* gas-phase reaction TiH4 + NH3 → TiH3(NH2) + H2: CCSD(T)//PBE0-D3(BJ) (remark: not checked against measurements) ΔH_rxn at 298 K -139.4 kJ mol⁻¹